Task: estimate the DFT-r2SCAN result for Y8GeP3S4 in R-3m.
Answer: volume per atom 22.4 A^3/atom

Task: estimate the DFT-r2SCAN result for TiNbPd2 in P4/mmm.
Answer: relative change in magnetic moment per unit volumetric strain, (dM/M)/(dV/V) 1.08 and modulus of hydrostatic compression 185 GPa

Q: What does DFT-r2SCAN give for Sn7Zr10 in P-31m?
A: The (ρλ)_max (worst transport axis) is 49.1 ×10⁻¹⁶ Ω m².

Q: What does DFT-HSE06 give for BiSb3Te3 in R-3m?
A: The computed band gap with SOC is 0.00 eV.